Calculated properties

According to ωB97X-D3(BJ), the homogeneous gas reaction in which MoO₂Br₂ and TiCl₄ swap ligands to yield MoO₂BrCl and TiBrCl₃ has a Mo-Br distance (reacting bond in the first reactant) of 2.38 Å, a Mo-Br Mayer bond order (reacting bond in the first reactant) of 1.03, a Hirshfeld charge on the Mo in the first reactant of 0.83 e, a Ti-Cl distance (reacting bond in the second reactant) of 2.16 Å, a Ti-Cl Mayer bond order (reacting bond in the second reactant) of 1.20 and a Hirshfeld charge on the Ti in the second reactant of 0.42 e.
At the ωB97X-D3(BJ) level, the homogeneous gas-phase protolytic reaction between MoCl₄ and HBr producing MoBrCl₃ and HCl shows a Mo-Br distance (new bond in the first product) of 2.36 Å, a Mo-Br Mayer bond order (new bond in the first product) of 1.15, a Hirshfeld charge on the Mo in the first product of 0.58 e, a H-Cl distance (new bond in the second product) of 1.28 Å and a H-Cl Mayer bond order (new bond in the second product) of 0.99.